Computed values

compound & space group & system & functional & remark & result \\
\hline
RuCo4Ni & P3m1 & - & MACE-MPA-0 (machine-learned potential) & - & cell volume per atom 11.5 A^3/atom \\
CsRbK4I6 & C2/m & - & PET-OMat-S (machine-learned potential) & without LO-TO splitting & ω_max(Γ) 116 1/cm \\
SrZrFe4Ge4 & C2/m & ferromagnetic configuration & GGA-PBEsol & - & a 11.18 angstrom; b 4.052 angstrom; unit-cell edge length c 7.642 angstrom; calculated density 7.164 g/cm³; average nearest-neighbor distance 2.452 angstrom; interaxial angle β in the conventional cell 111.9 degrees \\
MgTiFe4 & F-43m & uniaxial strain ε = -0.5% along [111] & SCAN+rVV10 & doubtful & magnetic moment per atom 1.09 μB per atom \\
KAuF4 & P4/mmm & - & DFT-LDA & - & N(E) within ~0.2 eV of EF 0.159 states/eV per atom \\
MnFeCo2Pt4 & Pmm2 & - & SevenNet-0 (machine-learned potential) & without LO-TO splitting & ω_max(Γ) 194 1/cm \\
C10H8I2N2Pt & C2/c & at 6 GPa & rev-vdW-DF2 & doubtful & hole effective mass (harmonic mean over directions) 1.915 mₑ \\
AuTlI4 & C2/m & pressurized to 0.5 GPa & r²SCAN & - & median photon energy of the optical transitions 2.392 eV \\
Au2CdSiTe4 & I-42m & - & TASK & - & calculated energy band gap 0.31 eV \\
BeHgGeSe4 & I-4 & - & r2SCAN+D3(BJ) & doubtful: it includes the strain energy of another functional's geometry & E_f -0.46 eV/atom \\
Zr8Fe3Pt & C222 & shear strain of +1.2% between the [001] and [010] directions & MACE-MPA-0 (machine-learned potential) & - & strain energy Es 0.187 meV per atom; shear stress τ 0.260 GPa \\
C14H14N4O6 & P-1 & - & PET-MAD-S 1.6+D3(BJ) (machine-learned potential) & without LO-TO splitting & ω_max(Γ) 3462 1/cm \\
VMoS3Se & P3m1 & - & rVV10 & - & elastic stiffness c13 13.72 GPa; elastic stiffness c33 55.45 GPa; elastic stiffness c44 10.98 GPa; maximum atom-resolved spin moment 0.808 μB; VRH Poisson's ratio 0.262 \\
TiW4Si3C8 & P3m1 & - & GGA-PBEsol & - & N(E) within ~0.4 eV of EF 0.447 states/eV per atom \\
ZnN6 & C2 & - & GGA-PBEsol & - & cell volume per atom 14.0 A^3/atom \\
In5Sn2 & C2/m & - & MACE-MPA-0 (machine-learned potential) & doubtful: it relaxed to a cell whose proportions differ from the given one's by over 8% & lowest zone-center optical phonon frequency (negative if imaginary) 32.23 1/cm \\
SrAg2S2 & C2/c & - & GGA-PBEsol & doubtful: it relaxed to a cell whose proportions differ from the given one's by over 8% & hole effective mass (harmonic mean over directions) 0.647 mₑ \\
RuZrTaN2 & R3m & - & r²SCAN & - & N(E) within ~0.2 eV of EF 0.560 states/eV per atom \\
LiAuH2S2 & Pm & - & r²SCAN & - & cell volume per atom 16.4 A^3/atom \\
chalcopyrite zinc silicon arsenide & I-42d & - & r²SCAN & - & hole effective mass (harmonic mean over directions) 0.193 mₑ \\
RhAl3 & P63/mmc & - & PET-MAD-S 1.6 (machine-learned potential) & - & modulus of rigidity (Hill average) 56.61 GPa; Hill-averaged Young's modulus 148.4 GPa; elastic stiffness c11 221.1 GPa; elastic stiffness c12 128.8 GPa; elastic stiffness c13 51.97 GPa; elastic stiffness c33 270.5 GPa \\
Nb4WCr3N4 & Amm2 & uniaxial strain ε = +0.5% along [100] & HSE12 & - & calculated energy band gap 0.00 eV \\
Ti2Nb2WRu3 & P4mm & - & r²SCAN & - & N(E) within ~0.2 eV of EF 0.489 states/eV per atom \\
Y3CoO & P4/mbm & - & LAK & doubtful: it includes the strain energy of another functional's geometry & E_f -1.14 eV/atom \\